| crystal | space group | system | theory | Sn Mössbauer isomer shift with respect to CaSnO$_3$ or SnO$_2$ [mm/s] | nuclear quadrupole splitting of Sn [mm/s] | electric field gradient (EFG) V$_{zz}$ at tin nuclei [×10²¹ V/m²] | Sn quadrupolar asymmetry parameter η$_Q$ |
|---|---|---|---|---|---|---|---|
| Y2AuSn | Amm2 | 119Sn Mössbauer spectrum | DFT (r2SCAN) | 1.76 | 0.58 | -6.89 | 0.22 |
| cesium cerium tin sulfide (Cs$_2$CeSnS$_4$) | P2/m | 119Sn Mössbauer spectroscopy | r2SCAN+rVV10 | 3.76 | -0.12 | 1.30 | 0.70 |
| Ca-Sn-Bi compound Ca$_8$SnBi$_5$ | I$\bar{4}$ | 119Sn Mössbauer spectroscopy | r2SCAN+rVV10 | 2.32 | -0.29 | 3.51 | 0.00 |
| pyrochlore Nb$_2$Sn$_2$O$_7$ | - | 119Sn Mössbauer spectroscopy | DFT (r2SCAN) | 4.23 | 2.01 | -24.2 | 0.00 |
| calcium tin phosphide (Ca$_2$SnP) | Cmcm | 119Sn Mössbauer spectroscopy | r2SCAN+rVV10 | 2.49 | 0.51 | -6.03 | 0.28 |
| Sc4In3Sn | Pmma | 119Sn Mössbauer spectrum | DFT (r2SCAN) | 1.85 | 1.49 | -17.3 | 0.50 |
| palladium tin antimonide (Pd$_8$Sn$_2$Sb) | C2/m | 119Sn Mössbauer spectroscopy | DFT (r2SCAN) | 1.58 | -0.76 | 8.45 | 0.73 |
| La-Al-Sn compound La$_3$Al$_4$Sn$_2$ | P$\bar{6}$2m | 119Sn Mössbauer spectroscopy | DFT (r2SCAN) | 1.93 | 1.48 | -17.9 | 0.00 |
| Gd3AgSnS7 | P6_3, hexagonal | Mössbauer signal from 119Sn nuclei | DFT (r2SCAN) | 1.37 | 0.29 | -3.50 | 0.00 |
| SnBaP$_2$Se$_8$ | P$\bar{3}$ | 119Sn Mössbauer spectroscopy | r2SCAN+rVV10 | 1.75 | 0.04 | -0.52 | 0.00 |
| InTiSnCl6 | C2 | 119Sn Mössbauer spectrum | r2SCAN+rVV10 | 4.02 | 0.72 | -8.06 | 0.73 |
| lanthanum tin fluoride (La$_2$SnF$_8$) | C2/m | 119Sn Mössbauer spectroscopy | DFT (r2SCAN) | 4.72 | -0.51 | 6.01 | 0.36 |
| Mg-In-Sn compound MgIn$_3$Sn$_2$ | Cmmm | 119Sn Mössbauer spectroscopy | DFT (r2SCAN) | 2.78 | 0.36 | -4.34 | 0.30 |
| Sr-Sn-Bi compound Sr$_3$SnBi$_3$ | Pnma | 119Sn Mössbauer spectroscopy | r2SCAN+rVV10 | 2.45 | 0.69 | -8.26 | 0.15 |
| strontium chromium tin fluoride (SrCrSn$_2$F$_8$) | Pmmm | 119Sn Mössbauer spectroscopy | DFT (r2SCAN) | 4.51 | 0.88 | -9.47 | 0.88 |
| Sc-Zn-Sn compound Sc$_3$Zn$_2$Sn | Cmmm | 119Sn Mössbauer spectroscopy | DFT (r2SCAN) | 1.86 | -0.56 | 5.90 | 0.97 |